| formula | space group | functional | result | measured |
|---|---|---|---|---|
| In1 Rb1 Te2 | R-3m | r2SCAN+rVV10 | ρ 5.38 g/cc; E_hull (compound itself excluded from the hull) 130 meV/atom; cohesive energy per atom 2.89 eV per atom | - |
| ZnIn2Se4 | I-4 | r²SCAN | ρ 5.28 g/cc; E_hull (compound itself excluded from the hull) -20 meV/atom; cohesive energy per atom 3.10 eV per atom | density = 5.44 g/cm³ (defect chalcopyrite) |
| alpha-BaTi(PO4)2 | - | r2SCAN+rVV10 | ρ 3.82 g/cc; cohesive energy per atom 6.10 eV per atom | - |
| Ta3Ga2N | P4132 | r²SCAN | ρ 13.60 g/cc; E_hull (compound itself excluded from the hull) 52 meV/atom; cohesive energy per atom 6.34 eV per atom; DOS at the Fermi level 0.26 per eV per atom | - |
| As1 Be1 Li1 | P4/nmm | r2SCAN+rVV10 | ρ 3.52 g/cc; E_hull (compound itself excluded from the hull) -113 meV/atom; cohesive energy per atom 3.43 eV per atom | density = 3.41 g/cm³ (ZrSiS type, single crystal) |
| Fe3 Ga3 Mn2 | Pmmm | r²SCAN | ρ 7.80 g/cc; E_hull (compound itself excluded from the hull) 47 meV/atom; cohesive energy per atom 3.76 eV per atom; DOS at the Fermi level 0.51 per eV per atom | - |
| Au2 Ga2 Zn1 | P-3m1 | r²SCAN | ρ 11.15 g/cc; E_hull (compound itself excluded from the hull) 61 meV/atom; cohesive energy per atom 2.97 eV per atom; DOS at the Fermi level 0.24 per eV per atom | - |
| Ag8 Ir1 | I4/mmm | r²SCAN | ρ 11.57 g/cc; E_hull (compound itself excluded from the hull) 165 meV/atom; cohesive energy per atom 3.18 eV per atom; DOS at the Fermi level 0.35 per eV per atom | - |
| rocksalt sodium fluoride | Fm-3m | r2SCAN+rVV10 | ρ 2.92 g/cc; E_hull (compound itself excluded from the hull) -625 meV/atom; cohesive energy per atom 3.99 eV per atom | density = 2.78 g/cm³ (villiaumite), cohesive energy = 760 kJ/mol (atomization energy of the solid, per formula unit) |
| antiperovskite Ti3InC | Pm-3m | r²SCAN | ρ 5.93 g/cc; E_hull (compound itself excluded from the hull) -10 meV/atom; cohesive energy per atom 5.46 eV per atom; DOS at the Fermi level 0.63 per eV per atom | - |
| Cl1 N1 Sc2 | R-3m | r²SCAN | ρ 3.87 g/cc; E_hull (compound itself excluded from the hull) 120 meV/atom; cohesive energy per atom 5.38 eV per atom; DOS at the Fermi level 0.37 per eV per atom | - |
| Ba4 Mn3 O10 | Cmce | r2SCAN+U | ρ 6.08 g/cc; E_hull (compound itself excluded from the hull) -10 meV/atom | - |
| Be1 In2 Te4 | I-4 | r2SCAN+rVV10 | ρ 5.62 g/cc; E_hull (compound itself excluded from the hull) -4 meV/atom; cohesive energy per atom 3.18 eV per atom | - |
| Se4 Si1 Zn2 | I-42m | r²SCAN | ρ 4.69 g/cc; E_hull (compound itself excluded from the hull) 12 meV/atom; cohesive energy per atom 3.23 eV per atom | - |
| lithium magnesium germanate | Pc | r²SCAN | ρ 3.35 g/cc; E_hull (compound itself excluded from the hull) -15 meV/atom; cohesive energy per atom 4.87 eV per atom | - |
| O6 Os1 Sr2 Y1 | P4/mnc | r²SCAN | ρ 6.61 g/cc; E_hull (compound itself excluded from the hull) 15 meV/atom; cohesive energy per atom 6.03 eV per atom | - |